DFT results

formula	system	functional	remark	result
porous organosilicate glass (SiCOH) with two methyl groups to three Si (modelled as Si27C18O45H54)	one CO molecule, at one cell's bottleneck, centred 3.02 Å from the nearest atom of the undisturbed glass, closest contact O to H 2.97 Å	r2SCAN on r2SCAN+rVV10 geometries	not checked against measurements; the glass is a bond-switching model; a lower path may be missing; the top is approximate, as no saddle converged	gas permeation barrier, taken as the maximum insertion energy along the easiest path through the glass with respect to the free gas -0.03 eV; migration energy Em (deepest site to the peak of the lowest-barrier path across the glass) 0.04 eV
amorphous SiO2	one NH3 molecule	PBE0-D3(BJ) on r2SCAN+rVV10 geometries	not checked against measurements; a learned potential made the glass; in some cells a lower path may be missing	energy barrier for permeation from the gas phase to the highest saddle point on the most favourable path through the glass, median across 5 simulation cells 0.18 eV; migration barrier from the lowest-energy site to the highest saddle point on the most favorable path through the glass, median across 5 simulation cells 0.81 eV